DFT results

[PBEsol] La3AuO6 (space group P2/m, monoclinic): volume per atom = 15.1 Å³/atom